Q: What does r²SCAN give for a Ta2Fe3Ge(10-10) slab (space group No. 194)?
A: The work function is 4.55 eV.